Calculated properties

## Mg3Al2Ge3(001) (Pnma)
r2SCAN results
work function Φ: 3.76 eV